Computed values

Li2SnSe3 in Cc, monoclinic / HSE06 / lattice contribution to the thermal conductivity at 300 K, maximum over all directions (Boltzmann transport, HSE06) 4.06 W/(m·K) / HSE06 gain in phonon thermal conductivity at 300 K on removing isotope scattering 2.1 %
ZrTaOs in P4/nmm, tetragonal, (0 0 1) face / r²SCAN / surface formation energy 1.9 J/m²
NiRh2 in Immm, orthorhombic, (1 1 0) face / r²SCAN / vacuum work function 5.0 eV
Ag3GeO4 in P-1, element: Ag / r2SCAN, harmonic / r2SCAN wavenumber of the lowest Γ-point optical phonon (negative when imaginary) 39 cm^-1 / maximum Γ-point phonon frequency ω_max (r²SCAN, no non-analytic term correction) 789 cm^-1 / lowest cell-doubling phonon frequency (r2SCAN, negative if imaginary) 24 cm^-1 / largest imaginary phonon frequency (r2SCAN, given as negative, 0 if none) 0 cm^-1 / upper limit of the r2SCAN phonon spectrum 805 cm^-1 / mean phonon wavenumber at the r²SCAN level 293 cm^-1
MgCdZn2Se4 in I-42m, tetragonal / r2SCAN+rVV10 / total magnetic moment per atom 0.0 μB/atom
NaCaTiTaO6 in Pc, monoclinic / HSE06 / lattice contribution to the a-axis thermal conductivity at 300 K (HSE06 + BTE) 2.95 W/(m·K) / HSE06-BTE κ_l ∥ b at 300 K 2.94 W/(m·K) / phonon thermal conductivity along c at 300 K from Boltzmann transport calculations with the HSE06 hybrid functional 3.03 W/(m·K) / HSE06 BTE mean free path Λ_50 at 50% thermal conductivity accumulation at 300 K 7.0 nm / directionally averaged lattice thermal conductivity κ_L of the isotopically pure crystal at 300 K from the HSE06 phonon BTE 3.01 W/(m·K) / τ_4ph⁻¹/τ_tot⁻¹ for heat-carrying phonons at T = 300 K (HSE06, Boltzmann equation) 10.4 %
BaZnCl4 in Pbcn, (010) surface / r2SCAN+rVV10 / surface formation energy 0.3 J/m²
inverse spinel diiron nickel tetraoxide in Imma, orthorhombic / r2SCAN+U / Λ_50 (r2SCAN+U phonon BTE, 300 K) 175.5 nm / four-phonon contribution to the total scattering rate of heat-carrying phonons at 300 K (BTE, r2SCAN+U) 3.7 % / increase in κ_L for isotopically pure versus natural material at 300 K in r2SCAN+U 0.98 %
KSbO3 in R-3 / Boltzmann equation in the hybrid HSE06 / wave-like tunneling fraction of κ_L at 300 K from the Boltzmann transport equation with HSE06 3.16 % / anisotropy factor κ_lat(max)/κ_lat(min) at T = 300 K from the BTE with the HSE06 hybrid functional 3.50 / smallest principal value of the HSE06 BTE lattice thermal conductivity tensor at 300 K 2.38 W/(m·K) / average phonon broadening relative to mode frequency at 300 K from the BTE with the HSE06 hybrid functional 1.67 % / average lattice thermal conductivity at 300 K (HSE06) 6.36 W/(m·K)
germanium ditelluride in P21/c, monoclinic / r2SCAN+rVV10 / ρ_calc 5.47 g/cc / formation energy with respect to competing phases 29 meV atom⁻¹ / cohesive energy E_c 3.04 eV/atom
CuGeAsS in Pmn21, orthorhombic / HSE06 / V/N 20 Å^3/atom
La3ZrO in Pm-3m, cubic / PBEsol / ΔH_f -1.1 eV/atom
Zr2TaC3 in C2/m, monoclinic / r²SCAN / V/N 12 Å^3/atom
Fe3Ni2 in R-3m, rhombohedral / r²SCAN / maximum local magnetic moment 3.00 Bohr magnetons / volume magnetization μ_0M 2.08 T / abs((N_↑ − N_↓)/(N_↑ + N_↓)) at E_F 71 % / ferromagnetic stabilization energy relative to the lowest competing magnetic order 103 meV per magnetic atom; vs expt.: Fe0.6Ni0.4 (alloy, Fm-3m): ordered moment = 2.44 μB (polycrystal, for Fe, 298 K, disordered, neutron scattering); Fe0.6Ni0.4 (alloy, L1_0, P4/mmm): saturation magnetisation = 1.847 T (film)
SrLu2Se4 in Pnma, orthorhombic / r2SCAN+rVV10 / V/N 26 Å^3/atom
LiMn3O6 in C2/c / r²SCAN / total magnetic moment per atom 0.0 μB/atom